DFT results

[DFT-LDA] TiRuRhSn (F-43m): E_f = -0.59 eV/atom
[r2SCAN-L] Ca2CdIn (P4/mmm, No. 123): E_f = -0.44 eV/atom
[MACE-MPA-0 (machine-learned potential)] Hg3K6O (C2/m, No. 12): E_f = -0.47 eV/atom
[SevenNet-l3i5 (machine-learned potential)] BaLaN (P4/nmm) (remark: doubtful: it relaxed to a cell whose proportions differ from the given one's by over 8%): E_f = -0.78 eV/atom
[RPA@r2SCAN] BeLiP (P-6m2, No. 187): E_f = 0.20 eV/atom
[r2SCAN+rVV10] As4Ga2In3P (R3m, No. 160) (remark: doubtful: it includes the strain energy of another functional's geometry): E_f = -0.36 eV/atom
[rMS-RPBEl] Heusler VNi2Sn (Fm-3m): E_f = -0.18 eV/atom
[MACE-MPA-0 (machine-learned potential)] MnZn3Zr2 (R-3m, No. 166): E_f = -0.22 eV/atom
[PET-OMat-S (machine-learned potential)] GeNiTi (P4/nmm, No. 129): E_f = -0.60 eV/atom
[PET-OMat-S (machine-learned potential)] Al4As7NSb4 (R3m, No. 160): E_f = -0.02 eV/atom
[HSE06 hybrid DFT] InNi4Y (F-43m, No. 216): E_f = -0.34 eV/atom
[DFT (PBEsol)] Cd5SeTe4 (R-3m, No. 166): E_f = -0.30 eV/atom